First-principles data

Al6Ba3La10Mo4O35Sr2 [Immm], (1 0 1)-oriented surface; r2SCAN; ionization potential (IP) 3.73 eV
manganese germanium nitride [Pna21], (1 1 0)-oriented surface; r2SCAN; ionization potential (IP) 4.30 eV
sulfur [Pnnm], (1 0 1)-oriented surface; r2SCAN+D4; ionization potential (IP) 6.17 eV
galena (PbS) [Fm-3m], (100) surface; r2SCAN+rVV10; ionization potential (IP) 4.40 eV; vs lab value: PbS (Fm-3m): ionisation energy 5 eV (photoemission threshold)
copper nickel oxide CuNi4O5 [C2/m], (1 0 1)-oriented surface; r2SCAN+U; ionization potential (IP) 4.64 eV
ordered In0.5Al0.5N [Pna21], (1 0 0)-oriented surface; r2SCAN; ionization potential (IP) 5.38 eV
Y2BiCl [P63/mmc], (0001) surface; r2SCAN; ionization potential (IP) 3.11 eV
CdSe2TeZn2 [Cc], (0 1 0)-oriented surface; r2SCAN+rVV10; ionization potential (IP) 5.69 eV
chalcopyrite ZnGeP2 [I-42d], (110) surface; r2SCAN; ionization potential (IP) 5.55 eV
CuBS2 [I-42d], (110) surface; r2SCAN; ionization potential (IP) 5.54 eV
Fe3Mn2O24Sr4Y4Zr3 [Cc], (0 1 0)-oriented surface; r2SCAN; ionization potential (IP) 4.99 eV
BaFMgSb [P4/nmm], (1 0 2)-oriented surface; r2SCAN; ionization potential (IP) 3.63 eV
chalcopyrite cadmium tin arsenide, (1 1 0)-oriented surface; r2SCAN+rVV10; ionization potential (IP) 5.18 eV
alpha-tellurium dioxide, (1 0 1)-oriented surface; r2SCAN; ionization potential (IP) 6.35 eV
Cu2GeS6Sb2 [I-42m], (1 0 1)-oriented surface; r2SCAN+rVV10; ionization potential (IP) 5.12 eV
BaReO3 [C2/m], (100) surface; r2SCAN; ionization potential (IP) 2.76 eV
Fe2GeO5 [P-1], (010) surface; r2SCAN; ionization potential (IP) 6.49 eV
zinc manganese oxide ZnMn4O5 [I-4], (2 1 0)-oriented surface; r2SCAN; ionization potential (IP) 4.29 eV
As2SSe2 [C2/m], (1 0 0)-oriented surface; r2SCAN+rVV10; ionization potential (IP) 5.36 eV
strontium nickel oxide SrNi4O8 [R-3m], (0001)-oriented surface; r2SCAN; ionization potential (IP) 2.23 eV
AsCuGa2Se2 [I-4m2], (0 0 1)-oriented surface; r2SCAN; ionization potential (IP) 4.87 eV
BeO7Si2Sr2 [P-421m], (2 0 1)-oriented surface; r2SCAN; ionization potential (IP) 5.66 eV
Sr3Sc2O6 [R-3c], (11-20) surface; r2SCAN; ionization potential (IP) 3.67 eV
AsSeS [C2/m], (11-2) surface; r2SCAN+rVV10; ionization potential (IP) 5.33 eV